{"formula": "Sr-substituted polar orthorhombic HfO2 with Sr on 3.12% of cation sites and 1.56% of the O sites vacant to compensate it", "case": "epitaxial constraint: polar phase (111), biaxial strain -1%, orientation of lowest energy for this phase, 1 SQS, Hf31SrO63", "xc": "HSE06 on r2SCAN+rVV10 geometries", "remark": "not checked against measurements", "highest occupied state relative to that of the polar Pca2_1 film (anion alignment) [eV]": 0.00, "ΔE_C relative to the polar Pca21 film (aligned at the anions) [eV]": 0.00}
{"formula": "Ba-doped antipolar orthorhombic Pbca ZrO2 with 3.12% Ba on the cation sites and 1.56% charge-compensating O vacancies on the O sites", "case": "epitaxial constraint: polar phase (111), biaxial strain +2%, orientation of lowest energy for this phase, 1 SQS, Zr31BaO63", "xc": "HSE06 on r2SCAN+rVV10 geometries", "remark": "not checked against measurements", "highest occupied state relative to that of the polar Pca2_1 film (anion alignment) [eV]": -0.04, "ΔE_C relative to the polar Pca21 film (aligned at the anions) [eV]": -0.10}
{"formula": "polar orthorhombic (Pca21) HfO2 with Mg on 3.12% of the cation sites and compensating vacancies on 1.56% of the O sites", "case": "clamped to the polar phase's (001) plane at -1% biaxial strain, in its own lowest orientation, one quasi-random Hf31MgO63 cell", "xc": "HSE06 on r2SCAN+rVV10 geometries", "remark": "not checked against measurements", "highest occupied state relative to that of the polar Pca2_1 film (anion alignment) [eV]": 0.00, "ΔE_C relative to the polar Pca21 film (aligned at the anions) [eV]": 0.00}
{"formula": "antipolar orthorhombic (Pbca) ZrO2 with Ce on 6.25% of the cation sites", "case": "clamped to the polar phase's (001) plane at +1% biaxial strain, in its own lowest orientation, one quasi-random Zr30Ce2O64 cell", "xc": "HSE06 on r2SCAN+rVV10 geometries", "remark": "not checked against measurements", "highest occupied state relative to that of the polar Pca2_1 film (anion alignment) [eV]": -0.12, "ΔE_C relative to the polar Pca21 film (aligned at the anions) [eV]": 0.05}
{"formula": "antipolar orthorhombic (Pbca) Hf0.5Zr0.5O2 with Gd on 6.25% of the cation sites and compensating vacancies on 1.56% of the O sites", "case": "clamped to the polar phase's (001) plane at -3% biaxial strain, in its own lowest orientation, one quasi-random Hf15Zr15Gd2O63 cell", "xc": "HSE06 on r2SCAN+rVV10 geometries", "remark": "not checked against measurements; 4f levels left out", "highest occupied state relative to that of the polar Pca2_1 film (anion alignment) [eV]": -0.18, "ΔE_C relative to the polar Pca21 film (aligned at the anions) [eV]": -0.04}
{"formula": "Ba-doped antipolar orthorhombic Pbca HfO2 with 3.12% Ba on the cation sites and 1.56% charge-compensating O vacancies on the O sites", "case": "epitaxial constraint: polar phase (001), biaxial strain +3%, orientation of lowest energy for this phase, 1 SQS, Hf31BaO63", "xc": "HSE06 on r2SCAN+rVV10 geometries", "remark": "not checked against measurements", "highest occupied state relative to that of the polar Pca2_1 film (anion alignment) [eV]": -0.17, "ΔE_C relative to the polar Pca21 film (aligned at the anions) [eV]": 0.27}
{"formula": "antipolar orthorhombic (Pbca) HfO2 with Si on 6.25% of the cation sites", "case": "clamped to the polar phase's (001) plane at 0% biaxial strain, in its own lowest orientation, one quasi-random Hf30Si2O64 cell", "xc": "HSE06 on r2SCAN+rVV10 geometries", "remark": "not checked against measurements", "highest occupied state relative to that of the polar Pca2_1 film (anion alignment) [eV]": 0.15, "ΔE_C relative to the polar Pca21 film (aligned at the anions) [eV]": -0.48}
{"formula": "Mg-substituted polar orthorhombic ZrO2 with Mg on 3.12% of cation sites and 1.56% of the O sites vacant to compensate it", "case": "epitaxial constraint: polar phase (111), biaxial strain -1%, orientation of lowest energy for this phase, 1 SQS, Zr31MgO63", "xc": "HSE06 on r2SCAN+rVV10 geometries", "remark": "not checked against measurements", "highest occupied state relative to that of the polar Pca2_1 film (anion alignment) [eV]": 0.00, "ΔE_C relative to the polar Pca21 film (aligned at the anions) [eV]": 0.00}
{"formula": "Hf0.5Zr0.5O2 with the monoclinic P21/c structure, Ca acceptors on 3.12% of the cation sublattice, O-site vacancies (1.56%) providing charge compensation", "case": "epitaxial constraint: polar phase (001), biaxial strain +1%, orientation of lowest energy for this phase, 1 SQS, Zr16Hf15CaO63", "xc": "HSE06 on r2SCAN+rVV10 geometries", "remark": "not checked against measurements", "highest occupied state relative to that of the polar Pca2_1 film (anion alignment) [eV]": -0.05, "ΔE_C relative to the polar Pca21 film (aligned at the anions) [eV]": 0.23}
{"formula": "tetragonal (P42/nmc) HfO2 doped with 6.25 at.% Ce (cation basis)", "case": "epitaxial constraint: polar phase (001), biaxial strain -2%, orientation of lowest energy for this phase, 1 SQS, Hf30Ce2O64", "xc": "HSE06 on r2SCAN+rVV10 geometries", "remark": "not checked against measurements", "highest occupied state relative to that of the polar Pca2_1 film (anion alignment) [eV]": -0.13, "ΔE_C relative to the polar Pca21 film (aligned at the anions) [eV]": -0.11}
{"formula": "monoclinic (P21/c) HfO2 with Ti on 6.25% of the cation sites", "case": "clamped to the polar phase's (111) plane at +2% biaxial strain, in its own lowest orientation, one quasi-random Hf30Ti2O64 cell", "xc": "HSE06 on r2SCAN+rVV10 geometries", "remark": "not checked against measurements", "highest occupied state relative to that of the polar Pca2_1 film (anion alignment) [eV]": -0.12, "ΔE_C relative to the polar Pca21 film (aligned at the anions) [eV]": 0.08}
{"formula": "tetragonal P42/nmc HfO2", "case": "epitaxial constraint: polar phase (011), biaxial strain +3%, orientation chosen by lowest energy for this phase", "xc": "HSE06 on r2SCAN+rVV10 geometries", "remark": "not checked against measurements; the tetragonal cell is distorted, and is tetragonal only on average", "highest occupied state relative to that of the polar Pca2_1 film (anion alignment) [eV]": 0.01, "ΔE_C relative to the polar Pca21 film (aligned at the anions) [eV]": -0.31}